Formula, Space group, System, Theory, Remark, Result
ScHfZr2, Pnma, "(001) surface, 6.4 Å film", r2SCAN+SOC, -, electronic density of states near the Fermi level (within about 0.2 eV) 1.018 states/eV per atom
GaCuZr(110) slab, F-43m, 10.5 Å thick, DFT (r2SCAN), -, electronic density of states near the Fermi level (within about 0.2 eV) 0.494 states/eV per atom
RhMnZr2, P4/mmm, -, DFT (PBEsol), doubtful, electronic density of states near the Fermi level (within about 0.2 eV) 0.264 states/eV per atom
Y5GeTe4(001) slab, I4/m, 9.0 Å thick, r2SCAN+rVV10, -, electronic density of states near the Fermi level (within about 0.2 eV) 0.442 states/eV per atom
AgNiPt2(11-20) slab, R-3m, 5.5 Å thick, HISS, -, electronic density of states near the Fermi level (within about 0.2 eV) 0.172 states/eV per atom; degree of spin polarisation around EF -7.72 %; largest on-site spin moment 1.512 Bohr magnetons
Mg2Zn3Al2, C2/m, -, r2SCAN+D4, -, electronic density of states near the Fermi level (within about 0.2 eV) 0.286 states/eV per atom
Ga2ZnY3, P4/mmm, -, TM, doubtful, electronic density of states near the Fermi level (within about 0.2 eV) 0.513 states/eV per atom
Al4CuTi5, P4/mmm, -, hybrid DFT (HSE06), -, electronic density of states near the Fermi level (within about 0.2 eV) 0.550 states/eV per atom
RuCr2V3(101) slab, P4/mmm, 11.0 Å thick, GAM, -, electronic density of states near the Fermi level (within about 0.2 eV) 0.979 states/eV per atom
Ti6CSb2(101) slab, Fm-3m, 14.3 Å thick, hybrid DFT (HSE06), -, electronic density of states near the Fermi level (within about 0.2 eV) 0.570 states/eV per atom
CuAgCo2(100) slab, I4/mmm, 3.6 Å thick, hybrid DFT (HSE06), -, electronic density of states near the Fermi level (within about 0.2 eV) 0.271 states/eV per atom
Al2Fe3, Fdd2, -, DFT (PBEsol), -, electronic density of states near the Fermi level (within about 0.2 eV) 0.776 states/eV per atom; degree of spin polarisation around EF -36.72 %; polycrystalline shear modulus in the Voigt-Reuss-Hill approximation 35.36 GPa; isotropic Young's modulus in the Voigt–Reuss–Hill (VRH) scheme 98.64 GPa; largest on-site spin moment 2.085 Bohr magnetons; Hill-averaged Poisson ratio 0.395
CrV3(010) slab, Immm, 8.3 Å thick, vdW-DF-cx, -, electronic density of states near the Fermi level (within about 0.2 eV) 1.287 states/eV per atom
In5Ag, -, "(110) slab, thickness: approx. 9 Å", DFT (r2SCAN), doubtful, electronic density of states near the Fermi level (within about 0.2 eV) 0.407 states/eV per atom
Ga4Ba, I4/mmm, -, hybrid DFT (HSE06), -, electronic density of states near the Fermi level (within about 0.2 eV) 0.218 states/eV per atom
Ni3InAl2, -, "(110) film, about 8 Å thick (on the ordered crystal's own axes), with Mg for the outermost Al", DFT (r2SCAN), -, electronic density of states near the Fermi level (within about 0.2 eV) 0.452 states/eV per atom
CuHf3(110) slab, P4/mmm, 8.8 Å thick, r2SCAN+rVV10, doubtful, electronic density of states near the Fermi level (within about 0.2 eV) 1.128 states/eV per atom
PdIr2Cr(11-20) slab, R-3m, 4.0 Å thick, DFT (r2SCAN), -, electronic density of states near the Fermi level (within about 0.2 eV) 0.976 states/eV per atom
ScCoGe, -, "(10-10) film, about 11 Å thick (on the ordered crystal's own axes), with Y for the outermost Sc", hybrid DFT (HSE06), -, electronic density of states near the Fermi level (within about 0.2 eV) 0.503 states/eV per atom
Ga6Y(101) slab, P4/nbm, 11.6 Å thick, DFT (PBEsol), doubtful, electronic density of states near the Fermi level (within about 0.2 eV) 0.307 states/eV per atom
AuZr4Ge(101) slab, P4/mcc, 8.4 Å thick, DFT (r2SCAN), -, electronic density of states near the Fermi level (within about 0.2 eV) 0.948 states/eV per atom
MoNbTi(11-20) slab, P3m1, 11.2 Å thick, rVV10, -, electronic density of states near the Fermi level (within about 0.2 eV) 1.221 states/eV per atom
TiZrGe(001) slab, I4/mmm, 14.8 Å thick, BEEF-vdW, -, electronic density of states near the Fermi level (within about 0.2 eV) 1.132 states/eV per atom
rutile RuO2(100) slab, -, 8.9 Å thick, DFT (PBEsol), -, electronic density of states near the Fermi level (within about 0.2 eV) 0.548 states/eV per atom